First-principles data

Within r2SCAN, Sr2AgGa3 (Fmmm) is found to have a states at the Fermi level of 0.43 per eV per atom.
Ti2MoIr (P4/mmm, No. 123) was studied in r2SCAN, where its unscreened plasma energy of free electrons equals 5.42 eV, its least unscreened plasma energy over polarisations equals 5.06 eV, its lowest plasmon equals 11.60 eV, its plasmonic quality −ε1/ε2 at 633 nm equals 0.00, its sunlight absorbed by an opaque piece equals 39 % and its daylight through a 10 nm film equals 14 %.
Within r²SCAN+U, NiTi(PO4)2 (P21/m, No. 11) is found to have a largest spin moment within a sphere of 1.71 μB.
Within r²SCAN+rVV10, the 119Sn Mössbauer spectrum of AgSnTe2 (R-3m) is found to have an isomer shift against CaSnO3 or SnO2 (Sn) of 2.77 mm/s, a quadrupole splitting (Sn) of -0.01 mm/s, a field gradient Vzz (Sn) of 0.141 ×10²¹ V/m² and a field gradient's asymmetry (Sn) of 0.00.
Within r²SCAN+rVV10, Hg3CdH4 (Immm) is found to have a resistivity times mean free path along worst axis of 752 ×10⁻¹⁶ Ω m².
Cs2Tl2SnBr6 (C2/m, No. 12) was studied in r²SCAN+rVV10 shifted to the HSE06 gap, where its refractive index at 589 nm (at 14° from c) equals 2.05, its refractive index at 589 nm (at 36° from a) equals 2.14 and its refractive index at 589 nm (along b) equals 2.16.
Within HSE06, Cs2MgZnP2 (Ibam, No. 72) is found to have a calculated band gap of 1.49 eV.
HfZrRhPd (F-43m) was studied in r2SCAN, where its states at the Fermi level per eV per atom of its element (Hf 5d) equals 0.90, its states at the Fermi level per eV per atom of its element (Zr 4d) equals 1.08, its states at the Fermi level per eV per atom of its element (Rh 4d) equals 0.52 and its states at the Fermi level per eV per atom of its element (Pd 4d) equals 0.31.